Computed values

Ga2GeTe (space group I-42d) | HSE06+D3 | E_f: -0.2 eV per atom
rhombohedral Hf4CN3 (space group R-3m) | r2SCAN+rVV10 | bulk modulus K: 276 GPa
tetragonal Ba2Nb5O9 (space group P4/mmm) | r2SCAN+rVV10 | elastic shear modulus: 119 GPa | Young's modulus of elasticity: 298 GPa
rhombohedral AcGaN(01-12) slab (space group R-3m) | r2SCAN | work function Φ: 2.5 eV
pseudowollastonite-type SrSiO3, neutral Si vacancy | r2SCAN | ΔM_tot per vacancy: 2 μ_B
Ni3PtGe4 (space group P21/m) | r2SCAN | E_f: -0.3 eV per atom
monoclinic Ti5VC3 (space group C2/m) | r2SCAN | volume per atom: 13 Å3/atom
monoclinic Pd5B (space group P2_1/c), reactions: hydrogen, pH: 0 | RPBE | U_L(HER) from RPBE: -0.12 V | RPBE-calculated *H binding free energy ΔG(*H): -0.12 eV
monoclinic GeMoO4 (space group C2/m) | HSE06 | calculated band gap: 1.3 eV
tetragonal Cu16AlB15Se32 (space group I-4) | r2SCANh | volume per atom: 17 Å3/atom
orthorhombic Y3Au4Ga7 (space group Immm) | r2SCAN | E_f: -0.7 eV per atom
monoclinic MgCd2Te3 (space group Cc) | G0W0 with spin-orbit coupling | calculated band gap: 2.3 eV
monoclinic La6As5Te(10-1) slab (space group C2/m) | r2SCAN+rVV10 | work function Φ: 3.2 eV
monoclinic Sr3La4O9 (space group Cc) | r2SCAN | bulk modulus K: 99 GPa
spinel CdIn2O4 (space group Fd-3m) | r2SCAN+rVV10 | magnetic moment: 0.0 μ_B/atom
Y4ZnN3 (space group P63/mmc) | PBEsol | ρ: 5.74 g/cm3 | energy above the convex hull of competing phases: 77 meV atom⁻¹ | DOS at E_F: 0.37 per eV per atom
monoclinic K3Au3I8 (space group C2/c) | r2SCAN+rVV10 | bulk modulus K: 16 GPa
monoclinic Ta6Nb5(51-1) slab (space group C2/m) | r2SCAN (remark: on (51−1), O next to Nb, H to Nb and Ta) | dissociation barrier of adsorbed H2O (r2SCAN): 0.18 eV | r2SCAN dissociative adsorption energy of H2O (adjacent fragments): -3.22 eV | transition-state energy E_TS for dissociative adsorption of H2O (r²SCAN): -0.542 eV
tetragonal Ga2BiSe (space group I4_1/amd) | r2SCAN+rVV10 | calculated band gap: 0.0 eV
tetragonal CsNbN2 (space group I-42d) | r2SCAN+rVV10 | calculated smallest valence-to-conduction band separation at the same k-point: 2.17 eV
orthorhombic Cu2ZnGeTe2S2 (space group Pmn2_1) | r2SCAN | hydrogenic donor ionization energy E_D: 42.5 meV | hydrogenic donor radius: 14.0 angstrom | ε_static (point-charge screening): 12.0
orthorhombic Y7Rh2Te2(013) slab (space group Imm2) | r2SCAN | surface energy γ: 0.9 J m-2
chalcopyrite ZnSiAs2(110) slab | r2SCAN+rVV10 | semilocal EA: 3.88 eV | VBM depth below vacuum (semi-local functional): 5.19 eV
orthorhombic PrO(NO3) (space group Pcca) | r2SCAN+D4 | bulk modulus K: 62 GPa